| Compound | System | Method | Remark | Result |
|---|---|---|---|---|
| IrF6* on F-precovered Ir(211), 11.0 F nm⁻² | cell cross-section 1.09 nm^2 | r²SCAN+rVV10//rev-vdW-DF2 | the same calculation in rev-vdW-DF2 missed its lab check on clean surfaces; the layer rearranges into a higher form than its reference, and a lower one may exist | adsorbate binding energy (negative = attractive) -1.37 eV |
| acetylacetone (enol) adsorbed on chlorinated α-Al2O3(0001), with 5.1 terminal Cl and 5.1 bridging OH per nm² | non-dissociative adsorption, θ = 0.73 nm⁻² | ωB97M-V//r²SCAN+rVV10 | not checked against measurements | electronic adsorption energy ΔE_ads, exothermic negative -1.23 eV |